Calculated properties

Sn2Ge2C (Cm) | PBE | lattice constant a: 13.09 Å | unit-cell edge length b: 3.948 Å | cell parameter along the c axis: 9.984 Å | crystallographic density Dx: 5.798 g/cc | avg. NN distance rNN: 2.288 Å | conventional-cell β: 118.8 °
TiSnS4 (Imma) | PBEsol | lattice constant a: 6.855 Å | unit-cell edge length b: 7.295 Å | cell parameter along the c axis: 10.15 Å | crystallographic density Dx: 3.858 g/cc | avg. NN distance rNN: 2.455 Å | mean interatomic distance between titanium and its 6 nearest neighbouring atoms: 2.435 Å
half-Heusler ScAuSn | PBE | lattice constant a: 6.506 Å | crystallographic density Dx: 8.696 g/cc | avg. NN distance rNN: 2.817 Å | smallest interatomic separation: 2.817 Å; vs experiment: a = 6.419 Å (MgAgAs type)
YSc2N3 (P-3m1), Ti substituting for Sc, 1 in 8 | LDA | lattice constant a: 3.208 Å | cell parameter along the c axis: 7.873 Å | average bond length at the dopant site (6 nearest neighbors): 2.166 Å | relative change in volume per atom: -1.906 %
MgBeZn4Se6 (P3m1) | PBEsol | lattice constant a: 3.959 Å | cell parameter along the c axis: 19.52 Å
hafnium(IV) silicate (HfSiO4) (Cmmm) | PBEsol | lattice constant a: 6.330 Å | unit-cell edge length b: 6.502 Å | cell parameter along the c axis: 2.945 Å | crystallographic density Dx: 7.414 g/cc | avg. NN distance rNN: 1.848 Å | mean interatomic distance between silicon and its 6 nearest neighbouring atoms: 1.841 Å; vs experiment: HfSiO4 (tetragonal, I41/amd): density 7 g/cm³ (298 K)
ZrTa3Si2 (Pmc21) | PBE | lattice constant a: 5.149 Å | unit-cell edge length b: 6.283 Å | cell parameter along the c axis: 6.285 Å
In3Al2As4Sb (Cm) | PBEsol | lattice constant a: 7.355 Å | unit-cell edge length b: 4.247 Å | cell parameter along the c axis: 17.63 Å